* RbKNaF3 (space group Imm2): HSE (remark: doubtful: the cell and its end members may not have kept one structure) enthalpy of mixing ΔH_mix from the Immm end members RbNa2F3 and RbK2F3 21.99 meV/atom
* Rb2K3NaF6 (space group #5): r²SCAN (remark: doubtful: the cell and its end members may not have kept one structure) enthalpy of mixing ΔH_mix from the Immm end members RbNa2F3 and RbK2F3 14.49 meV/atom